Compound & Symmetry & System & Method & Result \\
\hline
W2SnS6 & P3m1 & - & DFT-LDA & DOS near EF (about ±0.2 eV) 0.086 states/eV per atom \\
Lu2Co3NiSi4 & C222 & - & HSE06 hybrid DFT & DOS near EF (about ±0.2 eV) 0.376 states/eV per atom \\
Ta3Cu5 & P4/mmm & +2.4% biaxial strain in the (001) plane & r2SCAN meta-GGA & DOS near EF (about ±0.2 eV) 0.900 states/eV per atom; half-trace of the in-plane stress tensor (compression negative) 2.168 GPa \\
ordered Mg0.25Zn0.75Co & P4/mmm & - & r2SCAN meta-GGA & DOS near EF (about ±0.2 eV) 0.702 states/eV per atom; spin polarization ratio near the Fermi energy -58.36 %; largest local spin magnetic moment μ_spin 1.711 μ_B \\